clean Si(001)-2x1, rebonded SB-stepped, reaction C2H4(g) → C2H4* (addition to dangling bonds; one C atom bonds to each site) at the two atoms of the upper terrace's last dimer (bare Si and bare Si), 4.73 nm² surface cell by rev-vdW-DF2//r²SCAN+rVV10 (remark: not checked against measurements; the steps were kept buckled, though a level form with spins is lower in some methods) => adsorption energy before reaction, E(adsorbed) − E(separated) -0.56 eV, reaction energy relative to the separated reactants -2.04 eV